## Mg2Rh5AlB2 [P4/mbm], N substituting for B, 1 in 8
r2SCAN results
density of states N(E) averaged over approximately EF ± 0.4 eV: 0.251 states/eV per atom

## Nb4AlC3 (niobium aluminum carbide) [#194], Cd on the Nb site (3-fold site), 4.17% Cd
BEEF-vdW results
density of states N(E) averaged over approximately EF ± 0.4 eV: 0.315 states/eV per atom

## SrMo6Se8 [R-3]
r2SCAN results
density of states N(E) averaged over approximately EF ± 0.4 eV: 0.380 states/eV per atom

## YScAgCu [P4mm], neutral Y-on-Sc antisite, 32-atom cell
r2SCAN+SOC results
density of states N(E) averaged over approximately EF ± 0.4 eV: 0.700 states/eV per atom

## Sc-Zr-Ru compound ScZr5Ru4 [#123], Ta on the Zr site (site 3 of 3), 1 in 20
PBEsol results
density of states N(E) averaged over approximately EF ± 0.4 eV: 0.789 states/eV per atom

## Sc7MoN8 (scandium molybdenum nitride) [#69], close pair
r2SCAN results
density of states N(E) averaged over approximately EF ± 0.4 eV: 0.115 states/eV per atom

## 1T-TiSe2 [P-3m1], Co substituting for Ti, 1 in 9
LDA results
density of states N(E) averaged over approximately EF ± 0.4 eV: 0.378 states/eV per atom

## Ca2CoPt3Si4 (calcium cobalt platinum silicide) [#115], neutral Si-site vacancy (site 2 of 3), 30-atom cell
BEEF-vdW results
density of states N(E) averaged over approximately EF ± 0.4 eV: 0.517 states/eV per atom
spin polarization around the Fermi energy: 3.88 %
maximum spin magnetic moment on a single atom: 0.708 μB